Ta2ReS4Se2 in P3m1; LDA (VWN); DOS near EF (about ±0.2 eV): 0.806 states/eV per atom; spin polarisation in the vicinity of the Fermi level: 3.62 %; largest on-site spin moment: 0.174 Bohr magnetons
Ag8Ni in I4/mmm, +3% biaxial strain in the (001) plane, other dimensions held; DFT (PBEsol) (remark: doubtful); DOS near EF (about ±0.2 eV): 0.351 states/eV per atom
Mn2InN in P63/mmc; DFT (PBEsol) (remark: not the ground state); DOS near EF (about ±0.2 eV): 0.870 states/eV per atom; spin polarisation in the vicinity of the Fermi level: -21.72 %; G_Hill: 78.80 GPa; aggregate Young's modulus Y (VRH): 200.3 GPa; elastic tensor component C11: 263.4 GPa; elastic tensor component C12: 108.1 GPa
MnFe5Ni2 in Pmmm; DFT (PBEsol); DOS near EF (about ±0.2 eV): 1.093 states/eV per atom; spin polarisation in the vicinity of the Fermi level: -29.14 %; largest on-site spin moment: 2.869 Bohr magnetons
TaRe2Se4Te2 in P3m1; rev-vdW-DF2; DOS near EF (about ±0.2 eV): 0.959 states/eV per atom
L12 VRh3, -1.6% biaxial strain in the (001) plane; DFT (r2SCAN) (remark: doubtful: the average over energy may be far from the value at the Fermi level itself, and can even change the other way); DOS near EF (about ±0.2 eV): 0.552 states/eV per atom
TaTi4W5 in P4/mmm; DFT (r2SCAN); DOS near EF (about ±0.2 eV): 1.429 states/eV per atom; G_Hill: 43.36 GPa; aggregate Young's modulus Y (VRH): 121.7 GPa; elastic tensor component C11: 260.9 GPa; elastic tensor component C12: 174.9 GPa; elastic tensor component C13: 186.5 GPa
Sc2IrZn in Fm-3m; DFT (r2SCAN); DOS near EF (about ±0.2 eV): 0.509 states/eV per atom; average band velocity magnitude at EF: 5.518 10⁵ m/s